[transition-state theory on RPBE with r²SCAN+rVV10's prefactor] isolated Sn adatom at a close-packed step edge of Ag(100) (remark: the same calculation in r2SCAN+rVV10 missed its lab check on barriers): rate per path of hopping along the step's foot (25 °C) = 3e+07 s⁻¹, rate per path of hopping along the step's foot (100 °C) = 2.9e+08 s⁻¹, rate per path of hopping along the step's foot (250 °C) = 3.7e+09 s⁻¹, rate per path of hopping along the step's foot (400 °C) = 1.5e+10 s⁻¹